crystal, space group, system, theory, result
tetragonal Na₂TaNbO₆, P4/mmm, +3.38% shear strain between [001] and [100], DFT (PBE), energy relative to the unstrained cell 3.463 meV/atom; shear stress 2.614 GPa
orthorhombic Ni₃Cu₃Sn₂, Amm2, -4.5% biaxial strain in the (001) plane, PET-OMat-S (machine-learned potential), "energy relative to the unstrained cell 32.60 meV/atom; mean in-plane stress, positive in tension -8.472 GPa"
hexagonal Hf₃Al₃C₅, P6₃/mmc, "+1% biaxial strain in the (0001) plane, other dimensions held", PET-MAD-S 1.6 (machine-learned potential), "energy relative to the unstrained cell 3.949 meV/atom; mean in-plane stress, positive in tension 5.172 GPa"
monoclinic PtPdNi₂Ge₄, Pm, +1% biaxial strain in the (001) plane, SevenNet-l3i5 (machine-learned potential), "energy relative to the unstrained cell 1.158 meV/atom; mean in-plane stress, positive in tension 1.212 GPa"
Ge3Si, P-4m2, +1.5% shear strain between [100] and [001], DFT (PBEsol), energy relative to the unstrained cell 0.992 meV/atom; shear stress 0.960 GPa
rhombohedral InGaO₃, R3c, -0.8% biaxial strain in the (0001) plane, DFT (r2SCAN), "energy relative to the unstrained cell 1.887 meV/atom; mean in-plane stress, positive in tension -3.458 GPa"
MoReS₃Se, -, "nanosheet, +1.5% uniaxial strain along a shortest lattice vector", PET-OMat-S (machine-learned potential), "energy relative to the unstrained cell 1.851 meV/atom; uniaxial stress, positive in tension 1.288 N/m"
monoclinic Y₆ScInN₈, C2/m, +5.4% shear strain between [001] and [010], SevenNet-l3i5+D3(BJ) (machine-learned potential), energy relative to the unstrained cell 12.70 meV/atom; shear stress 5.435 GPa